Simulation summary

InGaZnO4 (R3m) with Re on 11.1% of the Zn sites (1.4×10²¹ cm⁻³) (crystal with Ga and Zn in separate layers, periodic array of neutral dopants, at the undoped r2SCAN lattice, site symmetry 1, no spin-orbit coupling) was studied in LAK on r2SCAN geometries (remark: not checked against measurements; another form is close in energy, and other methods may prefer it), where its calculated band-centre energy of the second-lowest majority-spin gap-state band, referenced to the VBM equals 1.21 eV, its calculated E − E_V at the bottom of the second-lowest majority-spin in-gap impurity band equals 1.19 eV, its calculated maximum energy of the second-lowest majority-spin in-gap impurity band above the VBM equals 1.23 eV, its electron occupancy of the next-to-lowest majority-spin impurity band in the gap equals 100 %, its Re weight of the second-lowest majority-spin in-gap impurity band equals 66 % and its fraction of the second-lowest majority-spin in-gap impurity band localized on the neighbors of Re equals 21 %.